First-principles data

Calculations on monoclinic HfZr2Pd4Sb4 [Pm] with r2SCAN meta-GGA yield a D(EF) of 0.18 per eV per atom.
Calculations on monoclinic CuIn2Se4 [C2/m] with r2SCAN+rVV10 yield a D(EF) of 0.19 per eV per atom.
With r2SCAN+rVV10, we obtain for monoclinic BaAu2Sb2 [P2_1/m] a D(EF) of 0.36 per eV per atom.
With r2SCAN+rVV10, we obtain for orthorhombic Sn4BiSb [Pmmm] a D(EF) of 0.50 per eV per atom.